Simulation summary

Q: What does LDA give for ordered Mg2Sc3Hf0.5Zr0.5 (I4/mmm) (remark: doubtful: it includes the strain energy of another functional's geometry)?
A: The E_mix (ref. Mg2Sc3Hf and Mg2Sc3Zr, both P4/mmm) is 0.500 meV/atom.